{"compound": "gas-phase dissociative electron attachment e⁻ + Si(O)Me → SiO⁻ + CH3", "method": "B2GP-PLYP-D3(BJ)//ωB97X-D3(BJ)", "remark": "not checked against measurements", "thermochemical threshold energy at 0 K [eV]": 0.86}
{"compound": "β-ZrF₄(100) bearing one additional ZrF₄ unit", "system": "reaction Zr(Me2amd)2* + 2 F* → ZrF2(Me2amd)2(g) (Me2amd = N,N'-dimethylacetamidinate) at the added Zr atom (originally bonded to 6 F), surface area of 1.54 nm² per cell", "method": "r2SCAN+rVV10", "remark": "not checked against measurements", "desorption energy of the etch product [eV]": 3.16}
{"compound": "transformation of HF plus SiH(OH)₂(GeH₃) into SiF(OH)₂(GeH₃) plus H₂ under aqueous conditions", "system": "1 M undissociated species in pure water, implicit solvent only", "method": "ωB97M-V/SMD//B3LYP-D4", "remark": "checked against only a few measurements; the continuum hydrates HF too weakly", "Gibbs energy of reaction at 25 °C [kJ/mol]": -126.3, "electronic energy of reaction [kJ/mol]": -122.1}
{"compound": "a-WO₃ with 4.1 OH/nm² (W native oxide model)", "system": "reaction Ru(EtCp)2 → Ru(EtCp)* + EtCp* (Ru(EtCp)2 = bis(ethylcyclopentadienyl)ruthenium), in-plane cell area 1.46 nm², pressure of the gas 10 Pa", "method": "transition-state theory on r2SCAN+rVV10", "remark": "this method missed its lab check on sticking probabilities; a higher saddle may lie on the way; one patch of a glass that a learned potential made; the product can fall back, so it assumes a further step that takes 1 s; the saddle covers only part of the step; with estimated vibrations", "log10 of the net rate per site in s⁻¹, ignoring competing reactions (150 °C)": -23.6, "log10 of the net rate per site in s⁻¹, ignoring competing reactions (250 °C)": -21.8, "log10 of the net rate per site in s⁻¹, ignoring competing reactions (350 °C)": -20.6, "log10 of the net rate per site in s⁻¹, ignoring competing reactions (450 °C)": -19.7}
{"compound": "H adatom on the Si-terminated (110) surface of Mo₅Si₃", "method": "r2SCAN+rVV10//rev-vdW-DF2", "remark": "the same calculation in rev-vdW-DF2 missed its lab check", "formation energy (against H2(g)) [eV]": -0.61}
{"compound": "the intermediate in the aqueous cleavage of the Si-H bond of SiH(SiH3)2-H (a cluster model of silicon) by HF2⁻", "system": "3 further explicit waters, etchant at 1 mol/L, associative path; at this point: adduct", "method": "ωB97M-V/SMD//B3LYP-D4", "Si-H Wiberg bond order (bond to the leaving group)": 0.91, "intrinsic atomic orbital charge on the central Si [e]": 0.48, "intrinsic atomic orbital charge on the leaving H [e]": -0.17, "Si-F Wiberg bond order (new bond)": 0.26}
{"compound": "GeAsSe", "space_group": "Pnna", "system": "interstitial C, in the growth that favours it most, with chemical potentials relative to the elements of 0 eV for C", "method": "r2SCAN+rVV10 with HSE06 band edges", "remark": "a lower state may be missing; an unsure finite-size correction; not checked against measurements", "formation energy with Fermi level at valence band top (charge +4) [eV]": 3.25}
{"compound": "clean Si(001)-2×1", "system": "reaction GeH4(g) → GeH3* + H* (dissociative adsorption) at the two atoms of one dimer (bare Ge and bare Ge), 2.36 nm² cell", "method": "transition-state theory on RPBE//r2SCAN+rVV10", "remark": "r2SCAN+rVV10 missed its lab check on barriers", "log10 of the rate of crossing the barrier in s⁻¹ (from the gas at 1 Torr, per free site, 400 °C)": -2.2, "log10 of the rate of crossing the barrier in s⁻¹ (from the gas at 1 Torr, per free site, 600 °C)": -0.9, "log10 of the rate of crossing the barrier in s⁻¹ (from the gas at 1 Torr, per free site, 800 °C)": -0.1, "log10 of the rate of crossing the barrier in s⁻¹ (from the gas at 1 Torr, per free site, 1000 °C)": 0.5}
{"compound": "alpha-AlF₃", "system": "tin incorporated on the aluminum sublattice (Sn(Al))", "method": "r2SCAN with HSE06 band edges", "remark": "such peaks were too low in GaN; this method missed its lab check on levels", "emission peak if radiative (hole capture at charge 0) [eV]": 4.28}
{"compound": "clean (111) surface of rhodium", "system": "C atom (bonded to 3 H and Si; one of 3 alike) of intact adsorbed SiMe3(OMe), 1.01 nm⁻² coverage", "method": "r2SCAN ΔSCF on r2SCAN+rVV10 geometries", "remark": "not checked against measurements", "core-level C 1s binding-energy shift (relative to C bonded to 3 H and Si in gaseous SiMe3(OMe), after adding the adsorbate-free surface's work function) [eV]": -0.84, "initial-state part of the C 1s shift (relative to C bonded to 3 H and Si in gaseous SiMe3(OMe), after adding the adsorbate-free surface's work function) [eV]": 1.45, "final-state (screening) part of the C 1s shift (relative to C bonded to 3 H and Si in gaseous SiMe3(OMe), after adding the adsorbate-free surface's work function) [eV]": -2.29}
{"compound": "lacunar spinel Ta₄GaSe₈", "system": "structure optimized with r2SCAN", "method": "r2SCAN + Boltzmann transport with a constant mean free path", "remark": "this method missed its lab check", "apparent carrier density from the size of the mean Hall coefficient at 295 K [×10²² cm⁻³]": 0.557, "Hall mobility at 295 K per nm of mean free path [cm²/(V s)]": 2.33}
{"compound": "hfac* + HCOOH* → Hhfac* + HCOO* on Ir(111)", "system": "Hhfac: hexafluoroacetylacetone (enol), hfac: hexafluoroacetylacetonate", "method": "harmonic transition-state theory on optB88-vdW//rev-vdW-DF2", "remark": "the same calculation in rev-vdW-DF2 missed its lab check on barriers; a lower minimum lies just before the saddle", "log10 of the forward rate constant in s⁻¹ (200 °C, per site at unit coverages)": 13.0, "log10 of the forward rate constant in s⁻¹ (300 °C, per site at unit coverages)": 13.1, "log10 of the forward rate constant in s⁻¹ (400 °C, per site at unit coverages)": 13.1}
{"compound": "amorphous In-Ga-Zn oxide (In:Ga:Zn = 4:1:1)", "system": "In atom (bonded to 6 O at 2.06 to 2.44 Å), defect-free, quenched sample 1", "method": "LAK on r2SCAN geometries", "remark": "such values missed their lab check, which had only other elements; a learned potential made the glass", "quadrupole coupling C_Q of ¹¹⁵In [MHz]": -244}
{"compound": "C", "space_group": "Fd3̄m, no. 227", "system": "coherent twin boundary on (111), hole concentration 10×10²⁰ cm⁻³", "method": "r2SCAN meta-GGA", "expansion normal to the fault [Å]": 0.028}
{"compound": "isolated Bi atom on a suspended pristine 1T-PtSe₂ monolayer", "system": "where the atom settles on the sheet", "method": "r2SCAN+rVV10", "remark": "this method missed its lab check", "distance from the sheet's mid-plane [Å]": 2.55}
{"compound": "Re(0001) with 5.7×10¹⁴ Cl/cm² on its terrace", "system": "etch step *ReCl2 + *Cl → ReCl3(g) (the Re is an adatom, and takes Cl from the terrace), surface area of 1.05 nm² per cell", "method": "transition-state theory on rev-vdW-DF2//r2SCAN+rVV10", "remark": "not checked against measurements; the products lie above the transition state", "log10 of the rate constant of crossing the barrier in s⁻¹ (25 °C)": -3.0, "log10 of the rate constant of crossing the barrier in s⁻¹ (250 °C)": 3.7, "log10 of the rate constant of crossing the barrier in s⁻¹ (600 °C)": 7.3}
{"compound": "regular Zn-O bonding site near the all-amorphous interface of HfO₂ on InGaZnO₄", "system": "0.4 Å into the amorphous HfO2 from interface 1, total charge 0, reaction: Zn-O + H2 → Zn-H + H-O", "method": "RPBE", "remark": "one path at one site in one model; not checked against measurements", "energy of the transition state relative to the neutral site alone and H2 in the gas [eV]": 2.56}
{"compound": "monoclinic HfO2", "space_group": "P21/c", "system": "vacancy of Hf, net spin 1 μB at charge -1 and 0 μB at charge -2, in a metastable form at charge -2", "method": "r2SCAN meta-GGA", "remark": "one charge is never the lowest (negative U); from an extrapolated curve; such values missed their lab check", "relaxation energy (charge -1, from the geometry of charge -2) [eV]": 1.37}
{"compound": "unimolecular decomposition VO₂Br⁻ → O⁻ + VOBr in vacuum", "method": "ωB97M-V//ωB97X-D3(BJ)", "remark": "not checked against measurements; unsure, as CCSD(T) disagrees", "dissociation energy at 0 K [eV]": 6.68}
{"compound": "W", "space_group": "Im3̄m, no. 229", "system": "solute Cu on the (110) surface, non-reconstructed (5 4 1̄) slab, steps ∥ [11̄1], 11.6 Å terraces, 8.2 Å of step per Cu atom, E = 0 for Cu occupying a first-layer W lattice site at the terrace center", "method": "r2SCAN+rVV10 on rescaled PBEsol geometries", "remark": "not checked against measurements", "site energy (in place of a step-edge W atom) [eV]": -0.50, "site energy (in place of a top-layer W atom at the step's foot) [eV]": 0.72, "site energy (attached to the step as an adatom, with the extra W atom at the bulk's energy) [eV]": -0.68, "site energy (as an adatom on the terrace, with the extra W atom at the bulk's energy) [eV]": -0.14}
{"compound": "gaseous Co(EtCp)H", "system": "name: (ethylcyclopentadienyl)hydridocobalt", "method": "binary-encounter-Bethe (BEB) theory on Hartree-Fock orbitals with an ωB97M-V threshold", "remark": "not checked against measurements; its ionization threshold is unsure; Hartree-Fock's electronic state may differ from DFT's", "total electron-impact ionization cross section at 70 eV [Å²]": 18.6, "total electron-impact ionization cross section at 100 eV [Å²]": 18.3, "total electron-impact ionization cross section at 200 eV [Å²]": 14.9, "total electron-impact ionization cross section at 500 eV [Å²]": 9.02, "total electron-impact ionization cross section at 1000 eV [Å²]": 5.56}
{"compound": "intermetallic Pd₂Zn", "space_group": "Pnma, no. 62", "system": "structure optimized with r2SCAN, axes chosen so that c > a > b", "method": "r2SCAN+SOC", "mean Fermi velocity [×10⁵ m/s]": 7.27}
{"compound": "InGaZnO4", "space_group": "P2/m", "system": "Sc on Ga's site, Ga and Zn ordered in rows, charge 0, atom: O with 1 Ga at 1.87 Å, 2 Zn at 1.97 to 2.33 Å and 1 Sc at 2.01 Å, 2.0 Å from the defect", "method": "r2SCAN ΔSCF", "remark": "such values missed their lab check", "core-level O 1s binding-energy shift (relative to the same site in the perfect crystal) [eV]": -0.26, "core-level O 1s binding-energy shift (relative to the mean over O's sites in the perfect crystal) [eV]": 0.00, "initial-state part of the O 1s shift (relative to the same site in the perfect crystal) [eV]": -0.26, "final-state (screening) part of the O 1s shift (relative to the same site in the perfect crystal) [eV]": 0.00}
{"compound": "hydroxylated m-ZrO₂(1̄11) with 4.5 × 10¹⁴ bridging OH/cm²", "system": "reaction O-H* + Ru(EtCp)2 → O-Ru(EtCp)* + EtCpH (Ru(EtCp)2 = bis(ethylcyclopentadienyl)ruthenium) at a full inhibitor layer of butanethiol (bound by BuSH + OH* → C4H9S* + H2O; 3.0 per nm²), in-plane cell area 1.33 nm², pressure of the gas 10 Pa", "method": "transition-state theory on r2SCAN+rVV10", "remark": "not checked against measurements; from a constrained structure, not a true saddle; other bonds change too; with estimated vibrations", "log10 of the net rate per site in s⁻¹, ignoring competing reactions (150 °C)": -35.2, "log10 of the net rate per site in s⁻¹, ignoring competing reactions (250 °C)": -28.8, "log10 of the net rate per site in s⁻¹, ignoring competing reactions (350 °C)": -24.5}